{"compound": "pristine β-Si3N4(0001)", "system": "surface Si atom (bonded to 3 N, and to C of the adsorbate; 0.2 Å below the adsorbate-free surface's top heavy atom; Si-N 1.61 to 1.79 Å, Si-adsorbate C 1.95 Å) beside reacted hexafluorobutadiene (split into C2F3 (on N and Si), C2F2 (on N and Si) and F (on Si)), θ = 0.67 nm⁻²", "method": "r2SCAN ΔSCF on r2SCAN+rVV10 geometries", "remark": "its lab check passed, but had no case like this; the surface is metastable, as it has a lower form; other products may be lower", "EB(Si 2p3/2) (adsorbate-free surface E_vac = 0, calibrated to one experimental line) [eV]": 106.26, "ΔEB(Si 2p3/2) relative to the substrate line [eV]": -0.55, "initial-state part of BE(Si 2p3/2) − BE(substrate Si 2p3/2) [eV]": -0.59, "final-state contribution to the Si 2p3/2 core-level shift relative to the substrate peak [eV]": 0.04}
{"compound": "intermediate formed when WBr5 undergoes gas-phase ligand exchange with AlCl3 to yield WBr4Cl and AlBrCl2", "system": "doublet (S = 1/2), with the breaking bond not yet broken and the forming bond already formed", "method": "PBE0-D3(BJ)//ωB97X-D3(BJ)", "remark": "not checked against measurements; strong spin-orbit coupling is left out", "H_rel (298 K, separated reactants as zero) [kJ mol⁻¹]": -105.8}
{"compound": "Ge(110), with one H on each top Ge atom", "system": "etch step (*Ge)(*GeH)2Ge• + ClF3(g) → (*Ge)(*GeH)2GeF + ClF2(g) (the dangling bond taking F from ClF3), 1.36 nm² cell", "method": "r2SCAN+rVV10", "remark": "its k-points omit Γ, so the gap may be too wide", "slab HOMO energy vs. vacuum before the reaction step [eV]": -4.88, "slab LUMO energy vs. vacuum before the reaction step [eV]": -4.07}
{"compound": "Si(110) covered with hydrogen except at the reacting site", "system": "band of the symmetric B-H stretch of BH2 bonded to Ge (one mode per cell) at the reacting site after the step BH3(g) → BH2* + H* (at two bonded surface atoms (bare Ge and bare Ge)), simulation cell of 1.3 nm²", "method": "rev-vdW-DF2", "remark": "the product may have lower forms", "harmonic vibrational frequency [cm⁻¹]": 2515}
{"compound": "aqueous acid–base equilibrium [TaO(C2HO4)(C2O4)(H2O)2] ⇌ H⁺ + [Ta(C2O4)2(OH)2(H2O)]⁻", "system": "ligand, in any protonation state: oxalate", "method": "ωB97M-V/SMD//B3LYP-D4 with 12 explicit outer waters", "remark": "this method missed its lab check; the method's mean absolute error on like measurements is 1.6 log units", "pKa value at 25 °C": -0.8, "ΔrG° at 25 °C [kJ mol⁻¹]": -4.3}
{"compound": "a-Ga2O3", "system": "Ga atom (with a share of the trapped electrons; neighbours O at 1.85, 1.89 and 1.97 Å; nearest metal Ga at 2.44 Å; 5.19 Å from the defect) at interstitial H (charge -1; as a hydroxyl; nearest metals Ga at 2.4 Å, Ga at 2.5 Å, Ga at 2.6 Å, Ga at 2.6 Å and Ga at 2.9 Å)", "method": "r2SCAN ΔSCF", "remark": "not checked against measurements; a learned potential made the glass; metals trap two of the electrons; includes a lasting rearrangement of the glass; without the cell's charged background, about 0.2 eV higher per unit of positive charge", "EB(Ga 2p) − ⟨EB(Ga 2p, defect-free film)⟩ [eV]": 0.24}
{"compound": "aqueous-phase reaction of OH⁻ and N(CH3)4⁺ with the silicon cluster model SiH(SiH3)(OH)-SiH3 that breaks the Si–Si bond", "system": "reactants plus 3 explicit H2O, preformed etchant complex conc. 1 M, associative mechanism", "method": "LC-ωPBE-D3(BJ)/SMD//B3LYP-D4", "remark": "this method missed its lab check; the change with temperature is unreliable", "log10(k_Eyring/s⁻¹) per bond at 80 °C with 1 mol/L pre-associated etchant": 4.9}
{"compound": "Pbcn-phase HfO2 with Al substituting 12.5% of the cations, compensated by O vacancies at 3.12% of O sites", "system": "film constrained in plane to the (001) net of the polar phase, biaxially strained by 0%, own lowest-energy orientation, alloy modeled by one Hf28Al4O62 SQS", "method": "r²SCAN", "remark": "not checked against measurements", "shortest pseudocubic lattice parameter [angstrom]": 4.982, "intermediate-length cell edge in the pseudocubic setting [angstrom]": 5.278, "maximum pseudocubic lattice parameter [angstrom]": 5.558}